DFT results

r2SCAN+U+rVV10 predicts that MnCl (manganese monochloride) (space group I4/mmm) has a strain at the best match to ZnO(0001) that keeps its symmetry of 4.5 %, a smallest cell that fits ZnO(0001) within 2% of 54 Å², a strain at the best simple match to Ni(001) that keeps its symmetry of 4.5 % and a strain at the best simple match to ZnO(0001) of 4.5 %.